r²SCAN run on FrHgF₄ [C2/c] finished: magnetic moment per atom = 0.00 μ_B/atom
r²SCAN run on sinhalite (MgAlBO₄) finished: E(VB) − E(VB−1) = 0.00 eV
r²SCAN run on CaCoIr [Imma] finished: ⟨q_Bader⟩(Ca) = 1.32 e, ⟨q_Bader⟩(Co) = -0.08 e, ⟨q_Bader⟩(Ir) = -1.24 e
r²SCAN run on Ca₂Ag₆In [P-3m1] finished: average atomic basin volume of calcium from Bader analysis = 15.0 Å3, average atomic basin volume of silver from Bader analysis = 23.3 Å3, average atomic basin volume of indium from Bader analysis = 25.4 Å3
r²SCAN run on Ti₈CN₄ [R-3m] finished: lightness in the CIE L*a*b* color space = 77, CIELAB a* (+ red, − green) = 0.00, b* = 0.00, colour coordinate C* (CIELAB) = 0.00
r²SCAN run on NiCu₃ [C2/m] finished: hyperbolic bandwidth = 0.00 eV, interband ε_2 averaged over 800–2500 nm = 31
r²SCAN run on Sr₂MgAg₄In₃ [P-4m2] finished: hyperbolic bandwidth = 0.00 eV, interband ε_2 averaged over 800–2500 nm = 31
r²SCAN run on AgRhGeS₄ [Imma] finished: stiffness matrix element C11 = 147 GPa, stiffness matrix element C12 = 60.2 GPa, stiffness matrix element C13 = 75.6 GPa, stiffness matrix element C22 = 159 GPa, stiffness matrix element C23 = 77.9 GPa, stiffness matrix element C33 = 130 GPa